At the r²SCAN level, YMgPt2Ga2 (P-3m1) shows a mean Bader charge on yttrium atoms of 1.83 e, a mean Bader charge on magnesium atoms of 1.62 e, a mean Bader charge on platinum atoms of -1.85 e and a mean Bader charge on gallium atoms of 0.13 e.
According to r²SCAN, PdAu3F9 (Cc) has a mean Bader charge on palladium atoms of 1.76 e, a mean Bader charge on gold atoms of 1.09 e and a mean Bader charge on fluorine atoms of -0.56 e.
According to r²SCAN, Sm3HoO6 (R-3) has a mean Bader charge on samarium atoms of 2.16 e, a mean Bader charge on holmium atoms of 2.15 e and a mean Bader charge on oxygen atoms of -1.44 e.
At the r²SCAN level, VMo6 (R-3m) shows a mean Bader charge on vanadium atoms of 0.76 e and a mean Bader charge on molybdenum atoms of -0.13 e.